compound; space group; system; theory; remark; result
trigonal Na2ThAs2; P-3m1; -; PBEsol+D4+SOC; without LO-TO splitting; highest-frequency Γ mode without LO–TO splitting 203 cm-1
VPt2Ga; Fm-3m; on the lattice of VNi2Ga; PBEsol; -; "nearest-neighbor distance averaged over all atoms 2.479 angstrom; average of the 8 shortest interatomic distances from the Pt site 2.479 angstrom"
trigonal K2PbSnSb2; P3m1; -; PET-OMat-S (machine-learned potential); -; "elastic stiffness constant C44 10.83 GPa; νH 0.262; longitudinal wave speed cL in a polycrystal 2.682 km s⁻¹; polycrystalline transverse sound velocity 1.522 km s⁻¹; elastic Debye temperature θD 148.9 K"
tetragonal Y2SiSe; P4/mmm; -; PBEsol; -; cell volume per atom 23.5 Å³/atom
LiFeZr2O6; R3; -; vdW-DF-cx+U; doubtful; average electron effective mass 4.25 mₑ
Ta3Ti3Ge2Si; P-62m; -; PBEsol; doubtful; "basal-plane ρe-ph at 300 K 109.8 μΩ-cm; ρph(300 K) along c 132.5 μΩ-cm; electron-phonon interaction constant lambda 0.380; mean free path le of conduction electrons at 300 K 2.778 nm"
tetragonal ordered In0.8Al0.2P; I-4m2; -; r2SCAN; -; K0 72 GPa
rhombohedral lithium indium oxide; R-3m; -; HSE06; -; "unit-cell parameter a 3.175 angstrom; c lattice constant 14.97 angstrom; density 5.860 g/cm³; nearest-neighbor distance averaged over all atoms 2.201 angstrom"
rhombohedral Ru3Mo3Al2; R32; -; PBEsol; -; K0 245 GPa
orthorhombic TiAl2; Cmmm; -; r2SCAN; -; "electron-phonon interaction constant lambda 0.178; mean free path le of conduction electrons at 300 K 12.30 nm"
monoclinic Ba2CdB2O6; C2/m; uniaxial [010] strain of +3%, laterally clamped; r2SCAN+rVV10; -; "E_strained − E_unstrained 7.935 meV atom⁻¹; σ_uniaxial (tensile > 0) 6.106 GPa"
orthorhombic molybdenum trisulfide; Imma; -1% equibiaxial strain in (001); GFN1-xTB (tight binding); -; cell volume per atom 19.2 Å³/atom